We ran BEEF-vdW on rev-vdW-DF2 geometries on an ordered monolayer of the carboxylic acid C5H10O2 (R-COOH → RCOO* + ½ H2, R = butyl) on bare Co(0001) (4.76 molecules per nm², 1 per cell) (remark: this kind of calculation missed its lab check; such changes were mostly too negative) and found that its change in work function on coating is -1.41 eV.

When an ordered monolayer of the thiol C8H18S (R-SH → RS* + ½ H2, R = octyl) on clean Cu(100) single-crystal surface (coverage 4.51 molecules nm⁻², 2 per surface cell) is calculated with optB88-vdW on rev-vdW-DF2 geometries (remark: this kind of calculation missed its lab check; without the metal adatoms that real thiolates bind; such changes were mostly too negative; noisy by about 0.05 eV), the change in work function on coating is -1.85 eV.

When an ordered monolayer of the phosphonic acid C8H19O3P (R-PO(OH)2 → RPO3H* + H*, R = octyl, H* on a surface anion) on clean (1̄11) surface of monoclinic HfO₂ (coverage 2.29 molecules nm⁻², 1 per surface cell) is calculated with r2SCAN+rVV10 on rev-vdW-DF2 geometries (remark: this kind of calculation missed its lab check; such changes were mostly too negative; protons moved, so the layer isn't quite the equation's product), the change in work function on coating (the step in the vacuum level, with no band bending) is -1.25 eV.

When an ordered monolayer of the carboxylic acid C12H24O3 (R-COOH → RCOO* + ½ H2, R = 11-hydroxyundecyl) on clean W(110) single-crystal surface (coverage 4.72 molecules nm⁻², 1 per surface cell) is calculated with optB88-vdW on rev-vdW-DF2 geometries (remark: this kind of calculation missed its lab check; such changes were mostly too negative; noisy by about 0.05 eV), the change in work function on coating is -1.74 eV.

When an ordered monolayer of the phosphonic acid C7H9O3P (R-PO(OH)2 → RPO3H* + H*, R = benzyl, H* on a surface anion) on clean Cu₂O(111) surface (coverage 4.84 molecules nm⁻², 3 per surface cell) is calculated with rev-vdW-DF2 (remark: this kind of calculation missed its lab check; such changes were mostly too negative; a non-stoichiometric surface may be more stable; not every molecule is bonded to the surface; protons moved, so the layer isn't quite the equation's product; includes a rearrangement of the surface), the change in work function on coating (the step in the vacuum level, with no band bending) is -0.95 eV.

We ran BEEF-vdW on rev-vdW-DF2 geometries on an ordered monolayer of the alkyne C6H10 (Si-H* + R-C≡CH → Si-CH=CHR*, R = butyl) on H/Si(111) (1 ML, on-top sites) (coverage 3.91 molecules nm⁻², 2 per surface cell) (remark: this kind of calculation missed its lab check; such changes were mostly too negative) and found that its change in work function on coating (the step in the vacuum level, with no band bending) is -1.01 eV.

We ran BEEF-vdW on rev-vdW-DF2 geometries on an ordered monolayer of the phosphonic acid C4H11O3P (R-PO(OH)2 → RPO3H* + H*, R = butyl, H* on a surface anion) on bare wurtzite ZnO(10-10) (coverage 2.98 molecules nm⁻², 1 per surface cell) (remark: this kind of calculation missed its lab check; such changes were mostly too negative) and found that its change in work function on coating (the step in the vacuum level, with no band bending) is -0.40 eV.

We ran optB88-vdW on rev-vdW-DF2 geometries on an ordered monolayer of the thiol C6HF5S (R-SH → RS* + ½ H2, R = pentafluorophenyl) on clean Au(111) single-crystal surface (coverage 3.43 molecules nm⁻², 2 per surface cell) (remark: this kind of calculation missed its lab check; without the metal adatoms that real thiolates bind; such changes were mostly too negative; noisy by about 0.05 eV; without the herringbone reconstruction) and found that its change in work function on coating is 0.17 eV.

We ran r2SCAN+rVV10 on rev-vdW-DF2 geometries on an ordered monolayer of the phosphonic acid C12H11O3P (R-PO(OH)2 → RPO3H* + H*, R = biphenyl-4-yl, H* on a surface anion) on clean (001) surface of monoclinic WO₃ (coverage 3.69 molecules nm⁻², 2 per surface cell) (remark: this kind of calculation missed its lab check; such changes were mostly too negative; protons moved, so the layer isn't quite the equation's product) and found that its change in work function on coating (the step in the vacuum level, with no band bending) is -2.22 eV.

We ran rev-vdW-DF2 on an ordered monolayer of the phosphonic acid C12H24F3O3P (R-PO(OH)2 → RPO3H* + H*, R = 12,12,12-trifluorododecyl, H* on a surface anion) on α-Al₂O₃ (surface orientation (0001), no adsorbates) (coverage 3.41 molecules nm⁻², 2 per surface cell) (remark: this kind of calculation missed its lab check; such changes were mostly too negative; protons moved, so the layer isn't quite the equation's product; includes a rearrangement of the surface) and found that its change in work function on coating (the step in the vacuum level, with no band bending) is 0.18 eV.

We ran optB88-vdW on rev-vdW-DF2 geometries on an ordered monolayer of the amine C8H19N (R-NH2 → RNH2*, R = octyl) on bare TiN(100) (4.48 molecules per nm², 2 per cell) (remark: this kind of calculation missed its lab check; such changes were mostly too negative; noisy by about 0.05 eV) and found that its change in work function on coating is -1.57 eV.

We ran optB88-vdW on rev-vdW-DF2 geometries on an ordered monolayer of the sulfonic acid C12H26O3S (R-SO3H → RSO3* + ½ H2, R = dodecyl) on clean Ru(0001) single-crystal surface (coverage 4.54 molecules nm⁻², 2 per surface cell) (remark: this kind of calculation missed its lab check; such changes were mostly too negative; noisy by about 0.05 eV) and found that its change in work function on coating is -3.00 eV.

When an ordered monolayer of the phosphonic acid C8H19O3P (R-PO(OH)2 → RPO3H* + ½ H2, R = octyl) on clean Ir(111) single-crystal surface (coverage 5.24 molecules nm⁻², 1 per surface cell) is calculated with r2SCAN+rVV10 on rev-vdW-DF2 geometries (remark: this kind of calculation missed its lab check; such changes were mostly too negative), the change in work function on coating is -2.72 eV.

When an ordered monolayer of the aminosilane C16H34F3NSi (O-H* + R-SiMe2(NMe2) → O-SiMe2R* + HNMe2, R = 12,12,12-trifluorododecyl) on α-cristobalite SiO₂(101) with 4.9 Q³ silanols per nm² (coverage 2.45 molecules nm⁻², 2 per surface cell) is calculated with r2SCAN+rVV10 on rev-vdW-DF2 geometries (remark: this kind of calculation missed its lab check; such changes were mostly too negative), the change in work function on coating (the step in the vacuum level, with no band bending) is -0.45 eV.

We ran optB88-vdW on rev-vdW-DF2 geometries on an ordered monolayer of the carboxylic acid C13H10O2 (R-COOH → RCOO* + ½ H2, R = biphenyl-4-yl) on clean Mo(110) single-crystal surface (coverage 4.77 molecules nm⁻², 2 per surface cell) (remark: this kind of calculation missed its lab check; such changes were mostly too negative; noisy by about 0.05 eV) and found that its change in work function on coating is -1.89 eV.

We ran rev-vdW-DF2 on an ordered monolayer of the thiol C12H10S (R-SH → RS* + H*, R = biphenyl-4-yl, H* on a surface anion) on clean anatase TiO₂(101) surface (coverage 5.17 molecules nm⁻², 2 per surface cell) (remark: this kind of calculation missed its lab check; such changes were mostly too negative) and found that its change in work function on coating (the step in the vacuum level, with no band bending) is -1.11 eV.

We ran optB88-vdW on rev-vdW-DF2 geometries on an ordered monolayer of the carboxylic acid C5H10O2 (R-COOH → RCOO* + H*, R = butyl, H* on a surface anion) on clean (1̄11) surface of monoclinic ZrO₂ (coverage 4.51 molecules nm⁻², 2 per surface cell) (remark: this kind of calculation missed its lab check; such changes were mostly too negative) and found that its change in work function on coating (the step in the vacuum level, with no band bending) is -0.95 eV.